DFT results

Ta2AlC (space group P63/mmc), B migration by the interstitial mechanism, at rest B takes a site of C and pushes that atom out, in the fastest direction, within the (001) plane / r²SCAN+rVV10 + harmonic transition-state theory on rescaled r²SCAN geometries and vibrations (remark: not checked against measurements; the lowest interstitial has a host atom off its site, which may take a high barrier to reach; in the undisturbed crystal it would dissolve less, bind to vacancies more strongly and perhaps move faster; most of the impurity would be trapped at vacancies, so a measured diffusivity would be lower; reaching this path from the most stable site may cost more) / log₁₀ D (D in m²/s) at 100 °C -24.6 / log₁₀ D (D in m²/s) at 400 °C -16.6 / log₁₀ D (D in m²/s) at 800 °C -12.9 / diffusion activation energy Q (from the slope of the Arrhenius plot at 400 °C) 1.33 eV / common logarithm of the diffusion frequency factor D₀ in m²/s at 400 °C -6.7